First-principles data

Crystal & Symmetry & Theory & Theoretical E$_{g}$ [eV] \\
\hline
Ag2HfTiO5 & P1 & r²SCAN & 0.49 \\
MgSiSb$_{2}$ & I$\bar{4}$2d, #122 & HSEsol & 1.37 \\
Ti$_{2}$SnO$_{6}$ & P6$_{3}$/mcm, #193 & r2SCAN+rVV10 & 1.91 \\
Sr$_{2}$CaAlWN$_{5}$ & P1, #1 & r²SCAN & 2.36 \\
ordered CuTiTa$_{0.8}$Nb$_{0.2}$O$_{5}$ & Pnma, #62 & r²SCAN & 1.30 \\
Ba$_{2}$CuCoN$_{2}$ & P2$_{1}$/c, #14 & r²SCAN & 0.28 \\
zircon-type GdVO$_{4}$ & - & HSE06 & 4.52 \\
Cu2MnWTe5 & P-421m & r2SCAN+rVV10 & 0.86 \\
L12 ZrRh$_{3}$ & Pm$\bar{3}$m, #221 & r²SCAN & 0.00 \\
Mg$_{2}$Zn$_{2}$SiN$_{4}$ & Pbca, #61 & r2SCAN+rVV10 & 1.51 \\
spinel Co$_{3}$Se$_{4}$ & Fd$\bar{3}$m, #227 & r²SCAN & 0.35 \\
CuPtCr$_{3}$Te$_{4}$ & P3m1, #156 & r²SCAN & 0.00 \\